Computed values

| Formula | Functional | Result |
|---|---|---|
| Pm-3m ScAl3(100) on P42/mnm ZnF2(100), fit 2 | r2SCAN+rVV10 | shortest interfacial contact distance 1.72 Å; dipole potential step across the interface -0.878 eV |
| P42/mnm MoO2(100) on P3121 GeO2(10-10), fit 2 | r2SCAN+rVV10 | shortest interfacial contact distance 1.79 Å; dipole potential step across the interface 0.323 eV |
| SrSnO3(001) covered by RuB2(110) | r2SCAN+rVV10 | shortest interfacial contact distance 1.42 Å; dipole potential step across the interface 0.936 eV |
| NaBr(100) covered by ScSb(100), lattice match 2 | r2SCAN+rVV10 | shortest interfacial contact distance 2.95 Å; dipole potential step across the interface 0.576 eV |
| K2Te(111) covered by Cu(111) | r2SCAN+rVV10 | shortest interfacial contact distance 2.66 Å; dipole potential step across the interface 3.48 eV |
| LiBr(100) covered by δ-NbN(100) | r2SCAN+rVV10 | shortest interfacial contact distance 2.12 Å; dipole potential step across the interface -0.00196 eV |
| SiC(100) (F-43m) covered by SnF4(001), lattice match 2 | r2SCAN+rVV10 | shortest interfacial contact distance 1.58 Å |
| MgBr2(0001) covered by LaZn5(10-10) | r2SCAN+rVV10 | shortest interfacial contact distance 3.11 Å; dipole potential step across the interface 0.581 eV |
| InN(10-10) covered by TbHg(100) | r2SCAN+rVV10 | shortest interfacial contact distance 2.38 Å; dipole potential step across the interface -0.731 eV |
| AlGaN2(010) [wurtzite (10-10)] covered by bcc W(110), lattice match 2 | r2SCAN+rVV10 | shortest interfacial contact distance 2.05 Å; dipole potential step across the interface 0.669 eV |
| P4/nmm HfSiS(001) on I41/a CaWO4(101) | r2SCAN+rVV10 | shortest interfacial contact distance 2.84 Å; dipole potential step across the interface 0.116 eV |
| CdZnTe2(001) [zincblende (100)] covered by Al(100) | r2SCAN+rVV10 | shortest interfacial contact distance 2.61 Å; dipole potential step across the interface -0.164 eV |